Formula, Case, Method, Remark, Result
2H polytype of MoTe2 (P63/mmc) with nitrogen replacing 6.25% of the tellurium (1.6×10²¹ dopant atoms per cm³), "periodically doped bulk layered solid, neutral dopants, cell held at the pristine r2SCAN+rVV10 size and shape, no spin-orbit interaction", r2SCAN on r2SCAN+rVV10 geometries, not checked against measurements; one dopant per cell can't show mixed charge states, free-carrier-to-dopant ratio n_free/N_dop (carriers in host bands) 0.00
"As-substituted β-Ga2O3 (C2/m, As on Ga sites, As/(As+Ga) = 8.33 at.%, 3.2×10²¹ cm⁻³)", "uncharged dopants in a regular array, each next to 6 oxygen atoms, r2SCAN lattice as before doping, mirror-only site symmetry, SOC ignored", TASK on r2SCAN geometries, not checked against measurements; one dopant per cell can't show mixed charge states, free-carrier-to-dopant ratio n_free/N_dop (carriers in host bands) 0.00
hexagonal AlN (P63mc) with P substituting for 2.78% of the N atoms (1.3×10²¹ cm⁻³), "periodic dopants in charge state q = 0, undoped lattice parameters from r2SCAN, w/o SOC", HSE06 on r2SCAN geometries, not checked against measurements, "free-carrier-to-dopant ratio n_free/N_dop (carriers in host bands) 0.00; computed bandgap of the undoped material 5.582 eV; computed bandgap from the top of the filled bands to the bottom of the empty bands in the doped cell, on the sampled k-mesh 4.737 eV"
Mo_Ga-doped α-Ga2O3 (R-3c) at 3.12% Ga-site occupancy (1.3×10^21 cm^-3), "periodic dopants in charge state q = 0, undoped lattice parameters from r2SCAN, w/o SOC", TASK on r2SCAN geometries, not checked against measurements; one dopant per cell can't show mixed charge states, free-carrier-to-dopant ratio n_free/N_dop (carriers in host bands) 0.00
"tin-doped rutile GeO2 (P42/mnm), 6.25% Ge-site substitution, 2.2×10²¹ cm⁻³", "periodic dopants in charge state q = 0, undoped lattice parameters from r2SCAN, w/o SOC", HSE06 on r2SCAN geometries, not checked against measurements, "free-carrier-to-dopant ratio n_free/N_dop (carriers in host bands) 0.00; computed bandgap of the undoped material 3.719 eV; computed bandgap from the top of the filled bands to the bottom of the empty bands in the doped cell, on the sampled k-mesh 3.861 eV"
2H-WSe2 (P63/mmc) with S on 6.25% of the Se sites (2.0×10²¹ cm⁻³), "bulk layered crystal, periodic array of neutral dopants, at the undoped r2SCAN+rVV10 lattice, no spin-orbit coupling", TASK on r2SCAN+rVV10 geometries, not checked against measurements, free-carrier-to-dopant ratio n_free/N_dop (carriers in host bands) 0.00
tetragonal SnO2 (P42/mnm) with 4.17% of the Sn atoms replaced by Mn (1.1×10²¹ cm⁻³), "periodic dopants in charge state q = 0, undoped lattice parameters from r2SCAN, w/o SOC", r²SCAN, not checked against measurements; one dopant per cell can't show mixed charge states, free-carrier-to-dopant ratio n_free/N_dop (carriers in host bands) 0.00
Zn2SnO4 (P4122) with 25% of the Sn sites occupied by Zr (3.1×10²¹ cm⁻³), "periodic dopants in charge state q = 0, undoped lattice parameters from r2SCAN, w/o SOC", HSE06 on r2SCAN geometries, not checked against measurements, "free-carrier-to-dopant ratio n_free/N_dop (carriers in host bands) 0.00; computed bandgap of the undoped material 3.228 eV; computed bandgap from the top of the filled bands to the bottom of the empty bands in the doped cell, on the sampled k-mesh 3.527 eV"